Calculated properties

Calculations on CoCuTe₄ (cobalt copper telluride) (P2₁/c, No. 14) (under biaxial strain of -1.5% in the (001) plane) with PBEsol yield a density of states within about 0.4 eV of the Fermi level of 0.412 states/eV per atom, an energy relative to the unstrained cell of 5.720 meV/atom and a mean in-plane stress, positive in tension of -2.770 GPa.
With PW91, we obtain for cubic perovskite BaRuO3 (Pm-3m) a density of states within about 0.4 eV of the Fermi level of 0.628 states/eV per atom, a spin polarisation near the Fermi level of -0.94 % and a largest spin moment on one atom of 1.197 μB.
Calculations on Os3NiSb3As5 (Pm) with AM05 (remark: doubtful: the average over energy may be far from the value at the Fermi level itself, and can even change the other way) yield a density of states within about 0.4 eV of the Fermi level of 0.280 states/eV per atom.
Calculations on W₂Mo₂GeSi₇ (P4mm, No. 99) (under biaxial strain of +2.4% in the (001) plane) with PBE yield a density of states within about 0.4 eV of the Fermi level of 0.136 states/eV per atom, an energy relative to the unstrained cell of 21.81 meV/atom and a mean in-plane stress, positive in tension of 10.18 GPa.
With PBE, we obtain for Ti₃Hf₂CrN₆ (titanium hafnium chromium nitride) (P6̄, No. 174) (in the Ti₃CrMo₂N₆ lattice) (remark: doubtful) a density of states within about 0.4 eV of the Fermi level of 0.490 states/eV per atom.
Calculations on intermetallic ScFe₆Sn₆ (P6/mmm, No. 191) with PBEsol yield a density of states within about 0.4 eV of the Fermi level of 0.802 states/eV per atom, a spin polarisation near the Fermi level of -30.63 % and a largest spin moment on one atom of 2.236 μB.
With PBEsol, we obtain for Hf3Si3N8 (R-3m) a density of states within about 0.4 eV of the Fermi level of 0.055 states/eV per atom.
Calculations on intermetallic MnIr₃ (Cmcm, No. 63) (under biaxial strain of +2% in the (001) plane) with PBE yield a density of states within about 0.4 eV of the Fermi level of 0.956 states/eV per atom and a largest spin moment on one atom of 2.473 μB.